Computed values

- Mg6ZnGa in Fmmm, No. 69, substitutional tin on the magnesium site (Sn_Mg) (next to 2 Ga, 8 Mg and 2 Zn), 1 in 24: SG4 (remark: doubtful: it includes the strain energy of another functional's geometry) substitution energy -0.32 eV
- Sc3AsTe in P21/m, La substituting for Sc (12-fold site), 1 in 18: PBEsol substitution energy -0.10 eV
- HfRh4NiZn2 in P4/mmm, neutral Zn-on-Rh antisite, 32-atom cell, from the pure elements: r2SCAN defect formation energy 0.80 eV
- GeSb2SeTe3 in Pm: MACE-MPA-0 (machine-learned potential) (remark: doubtful: it includes the strain energy of another functional's geometry) energy of formation -0.16 eV per atom
- Cu5PdIn2SnSb in Pm, No. 6: r2SCAN mean distance from Cu to its 11 nearest neighbours 2.775 Å, mean distance from Pd to its 11 nearest neighbours 2.803 Å
- ordered PdIn0.5Al0.5 in P4/mmm, No. 123, (110) face, 4.3 Å film: PBEsol (remark: doubtful) density of states within about 0.2 eV of the Fermi level 0.554 states/eV per atom
- Li2PtH6 in Fm-3m, No. 225, (111) face, 3.8 Å film: PET-OMat-S (machine-learned potential) surface energy 0.10 J/m²
- Rb2WF4Cl2 in C2/m, No. 12: r2SCAN shortest distance between two atoms 1.946 Å
- ordered Mg0.5Zn1.5AgF5 in Cm, No. 8: LDA theoretical band gap 1.33 eV
- LaPt4Zn6 in P-6m2, No. 187, substitutional magnesium on the zinc site (Mg_Zn) (11-fold site), 1 in 18: r2SCAN substitution energy -0.43 eV
- Li2CaMgCl6 in R3, No. 146, substitutional scandium on the calcium site (Sc_Ca), 1 in 4: r²SCAN+rVV10 (remark: doubtful: the run may have ended in a false, metastable or unconverged electronic or spin state) substitution energy 2.12 eV
- bcc W, cadmium substitutional (Cd_W), 1 in 32: r²SCAN+rVV10 substitution energy 2.30 eV
- Pt2Pd2Ni5 in C2/m, No. 12, (100) face, 5.2 Å film: PBEsol+DMFT largest lasting moment of a d shell in the paramagnet 0.839 μB, largest instantaneous moment of a d shell 1.058 μB, mass enhancement of the quasiparticles 3.902
- Sr6NiPt in P312, No. 149: r²SCAN+rVV10 volume 41.0 Å³ per atom
- CsLaSnF6 in P321: r2SCAN volume 17.5 Å³ per atom
- YIrSi in Pnma, No. 62, neutral iridium-on-yttrium antisite defect (Ir_Y), 24-atom cell, from the pure elements: PET-OMAD-S (machine-learned potential) defect formation energy 2.17 eV
- Ba2Mg3In4Al in P-4m2, No. 115, substitutional cadmium on the indium site (Cd_In) (site 3 of 3), 1 in 16: r2SCAN substitution energy 0.45 eV
- Hf2SnS5Se, two-dimensional crystal: HSE06 electron affinity 5.30 eV
- Hf2Ti5N7 in R-3m, No. 166, substitutional oxygen on the nitrogen site (O_N) (site 1 of 4), 3.57% O: r2SCAN density of states within about 0.4 eV of the Fermi level 0.379 states/eV per atom
- Co3Pd5 in P4/mmm, No. 123, substitutional iridium on the cobalt site (Ir_Co) (site 2 of 2), 16.7% Ir: r2SCAN density of states within about 0.4 eV of the Fermi level 0.845 states/eV per atom, spin polarisation near the Fermi level -50.26 %, net spin moment of the cell 15.07 μB, largest spin moment on one atom 2.288 μB
- CuF3 in R-3c, No. 167, substitutional gold on the copper site (Au_Cu), 1 in 8: LAK theoretical gap between filled and empty levels 0.000 eV
- Co2FeSi in Fm-3m, No. 225, substitutional bismuth on the iron site (Bi_Fe), 12.5% Bi: r2SCAN density of states within about 0.4 eV of the Fermi level 0.403 states/eV per atom, spin polarisation near the Fermi level -27.95 %, net spin moment of the cell 44.98 μB, largest spin moment on one atom 3.128 μB
- tetragonal SrTiO3 in I4/mcm, No. 140, substitutional tungsten on the strontium site (W_Sr), 1 in 8: r²SCAN+rVV10 (remark: doubtful: differences from other cells or methods may come from unequal k-meshes, smearings or other settings) largest spin moment on one atom 1.490 μB
- ScFe2Al4 in I4/mmm, No. 139, substitutional thallium on the aluminum site (Tl_Al), 1 in 16: r²SCAN+rVV10 density of states within about 0.4 eV of the Fermi level 0.510 states/eV per atom, spin polarisation near the Fermi level -16.44 %, net spin moment of the cell 17.4 μB, largest spin moment on one atom 2.454 μB
- FeIr3 in Pm-3m, No. 221, substitutional magnesium on the iron site (Mg_Fe), 1 in 8: r2SCAN (remark: doubtful) net spin moment of the cell 25.08 μB
- ScZr3Ru4 in R-3m, No. 166, substitutional niobium on the scandium site (Nb_Sc), 1 in 4: GAM density of states within about 0.4 eV of the Fermi level 0.311 states/eV per atom
- TlCdSbBr6 in P312, No. 149, neutral bromine-site vacancy (V_Br), 27-atom cell: r2SCAN mean outward shift of the defect site's first shell of neighbours 0.074 Å, largest shift of a host atom 0.502 Å
- ordered Hf0.8Zr0.2C in I4/m, No. 87, (110) face, 20.7 Å film: PBEsol density of states within about 0.2 eV of the Fermi level 0.131 states/eV per atom
- NbGe2 in P6_422, No. 181, (0001) face, 11.3 Å film: PBEsol density of states within about 0.2 eV of the Fermi level 0.771 states/eV per atom
- Sr2HfBiO6 in P2_1/c, No. 14, (010) face, 11.9 Å film: HSE06 ionization potential 5.92 eV
- HfRuSi in Pnma, No. 62: BLYP theoretical band gap 0.00 eV
- CaZn2GaSi, (100) slab, about 8 Å thick (on the ordered crystal's own axes), with Ba for the outermost Ca: HSE06 density of states within about 0.2 eV of the Fermi level 0.261 states/eV per atom